DFT results

tetragonal CdZnTe<sub>2</sub> [P-4m2, no. 115] / DFT-LDA / directionally averaged hole effective mass (harmonic mean) 0.156 m₀
half-Heusler TiNiGe [F-43m, no. 216], 12 GPa / GGA-PBEsol (remark: doubtful) / directionally averaged hole effective mass (harmonic mean) 0.880 m₀
trigonal GaBNP [P3m1, no. 156], (0001) plane strained biaxially by +1.5% / GGA-PBEsol / directionally averaged hole effective mass (harmonic mean) 0.386 m₀ / Voigt–Reuss–Hill shear modulus 114.8 GPa / VRH-averaged elastic modulus E 274.4 GPa / second-order elastic constant C<sub>11</sub> 320.3 GPa / second-order elastic constant C<sub>12</sub> 61.23 GPa
tetragonal B<sub>2</sub>AlN<sub>3</sub> [I-4m2, no. 119] / DFT-LDA (remark: doubtful) / directionally averaged hole effective mass (harmonic mean) 0.802 m₀
rhombohedral Ga<sub>2</sub>S<sub>3</sub> [R-3c, no. 167] / DFT-LDA / directionally averaged hole effective mass (harmonic mean) 0.535 m₀
monoclinic Cu<sub>3</sub>In<sub>2</sub>GaO<sub>6</sub> [C2/m, no. 12] / GGA-PBEsol (remark: doubtful) / directionally averaged hole effective mass (harmonic mean) 4.255 m₀
tetragonal MgZn<sub>2</sub>Se<sub>3</sub> [I-4m2, no. 119] / PW91 / directionally averaged hole effective mass (harmonic mean) 0.318 m₀
zincblende AlP, (001) plane strained biaxially by +1% / GGA-PBE / directionally averaged hole effective mass (harmonic mean) 0.350 m₀